First-principles data

According to DFT (r2SCAN), the (100) surface plane of LaMn2GeSi (space group I4mm, #107) (6.0 Å thick film) has an electronic DOS in a window of about ±0.2 eV centered on the Fermi energy of 0.648 states/eV per atom, an electron spin polarization in an energy window around EF of 34.24 % and a largest local spin magnetic moment μ_spin of 4.014 μB.